Simulation summary

compound; system; theory; remark; result
decomposition of chemisorbed or physisorbed CH₂OH to surface-bound HCHO and H on Al/Rh-terminated RhAl(110); -; optB88-vdW//rev-vdW-DF2; the same calculation in rev-vdW-DF2 missed its lab check; activation barrier relative to the adsorbed reactant 0.52 eV
reaction Ta(CH3O)5(g) + 2 SiHCl3(g) → TaSi2(s) + 5 CO(g) + 11/2 H2(g) + 6 HCl(g); -; ωB97M-V with measured sublimation enthalpies and rev-vdW-DF2's formation energy of the solid; this method missed its lab check; ΔH_rxn(298 K) 11.92 eV
a free-standing (10-10) film of 6 cation layers cut from wurtzite (P63mc) GaN; 2×1 cell, with 2 NH3 taken up on each face per 33 Å² cell; r²SCAN+rVV10; "not checked against measurements; sensitive to the arrangement of H; the k-mesh can miss a band edge"; "mean IE of the two faces 5.36 eV; electron affinity averaged over both surfaces 2.75 eV; computed energy gap (counting any surface states) 2.60 eV"
YAG (Al₅O₁₂Y₃); Ti-on-Al substitution (Ti(Al)), 16a site, CN = 6 (O), d_avg = 1.92 Å; hybrid DFT (HSE06); this method missed its lab check; max. stable charge state q 1 e
short-circuited W(110)/ZrO₂(001)/W(110) capacitor with a polar Pca2_1 film; 6-cation-plane slab, tungsten in the bcc structure strained in plane to fit the ferroelectric, abrupt interfaces, no domain walls, polarization taken relative to the cubic CaF2-type phase; r²SCAN+rVV10; "the same calculation in HSE06 missed its lab check; the film is so thin that its interfaces distort its middle"; "electron Schottky barrier height with polarization pointing away from the interface 1.58 eV; electron SBH at the interface on the head side of the polarization vector 1.74 eV; hole Schottky barrier height with polarization pointing away from the interface 2.87 eV; hole injection barrier at the electrode to which the polarization points 2.72 eV"
gas-phase dissociative electron attachment e⁻ + Ta(OEt) → Ta⁻ + OEt; -; PBE0-D3(BJ)//ωB97X-D3(BJ); "not checked against measurements; an atom's spin-orbit lowering may be too small; a structure keeps a stray imaginary mode"; thermochemical threshold at 0 K 4.12 eV
gas-phase reaction F2 → 2 F; -; ωB97M-V//PBE0-D3(BJ); not checked against measurements; Δ_rH(298 K) 150.1 kJ mol⁻¹
lone Mo atom on free-standing graphene with a V3 trivacancy; -; HSE06+rVV10 on r²SCAN+rVV10 geometries; "the same calculation in r2SCAN+rVV10 missed its lab check; may not be converged"; "transition-state energy for penetration relative to the free atom -7.59 eV; energy relative to an adatom on the pristine sheet at the transition state for passing through -7.32 eV"